Within r2SCAN meta-GGA, CaCdO2 [Pnma] (spin polarization neglected) is found to have a ΔHf of -2.19 eV/atom. The (010) surface of Fe3Al2Si3 [P-1] (no spin) was studied in r2SCAN meta-GGA, where its γ_surf equals 2.00 J/m2. Ti2TlC [P63/mmc] was studied in r2SCAN meta-GGA, where its theoretical density equals 8.49 g cm⁻³, its decomposition energy (negative if stable) equals -42 meV per atom, its cohesive energy Ec equals 5.45 eV/atom and its N(EF) equals 0.28 per eV per atom. When it is measured, the density is 8.63 g/cm³ (theoretical density from lattice parameters). Within r2SCAN meta-GGA, LaNb3O9 [C2/m] is found to have a theoretical density of 5.07 g cm⁻³, a decomposition energy (negative if stable) of 26 meV per atom and a cohesive energy Ec of 6.87 eV/atom. Within r2SCAN meta-GGA, La32GeN31 [Pm-3m] is found to have a net spin moment of 0.00 μB per atom. Within r2SCAN+rVV10, Ba2IrO5 [Pnma] is found to have an elastic shear modulus of 52 GPa and an elastic modulus of 133 GPa. silver indium telluride [I-42d] (spin polarization neglected) was studied in r2SCAN+rVV10, where its theoretical density equals 5.92 g cm⁻³ and its cohesive energy Ec equals 3.01 eV/atom. In the lab, AgInTe2 (I-42d) shows a cohesive energy of 2.68 eV per atom (heat of atomization). In the lab, AgInTe2 (chalcopyrite, I-42d) shows a density of 6.12 g/cm³ (X-ray). Within r2SCAN meta-GGA, Pr2Ni2Tl(010) surface [Cmmm] is found to have a r2SCAN-calculated fluorine adsorption energy ΔE_F of -2.523 eV.